Calculated properties

Calculations on the band of the N-N stretch of NH bonded to Hf and N (mixed with the symmetric N-C stretch of CH3 bonded to N; rock of CH3 bonded to N; one mode per cell) at the reacting site after the step O-HfCl3* + Me2NNH2 → O-HfCl2(NHNMe2)* + HCl (earlier: HfCl4 binds at O-H and loses Cl as HCl) on hydroxylated (101) face of α-cristobalite SiO2 with 4.9 OH nm⁻² present as single silanols (1.6 nm² cell) with DFT (PBEsol) (remark: the product may have lower forms) yield a mean length of the stretching bonds of 1.411 Å.